Computed values

- BaCd, film, in (110) orientation,, about 9 Å thick, with Y for the outermost Ba: DFT-r2SCAN density of states within about 0.2 eV of the Fermi level 1.004 states/eV per atom